Calculated properties

| compound | symmetry | system | theory | result |
|---|---|---|---|---|
| MnRu2Co | #44 | on the lattice of MnFe2Co | DFT-r2SCAN | density of states N(E) averaged over approximately EF ± 0.2 eV 0.861 states/eV per atom; Fermi-surface average of vF 3.261 10⁵ m/s; spin polarization around the Fermi energy 8.41 %; largest local spin magnetic moment μ_spin 2.724 μB |
| ordered PbZrSe1.5Te1.5 | #38 | - | DFT (LDA) | density of states N(E) averaged over approximately EF ± 0.2 eV 0.232 states/eV per atom |
| ordered W0.5Mo0.5 | #65 | - | DFT-PBEsol | density of states N(E) averaged over approximately EF ± 0.2 eV 0.541 states/eV per atom; relative energy E_rel (reference: Imma structure) 5.38 meV/atom |
| Mg4Ag3Au | #229 | -2.25% biaxial strain in the (001) plane | vdW-DF | density of states N(E) averaged over approximately EF ± 0.2 eV 0.277 states/eV per atom |